BiSbSeTe$_2$, two-dimensional (2D) nanosheet, bilayer, one layer rotated by 180°, Te directly above Se
functional: HSE03
remark: doubtful
electron affinity (EA): 4.39 eV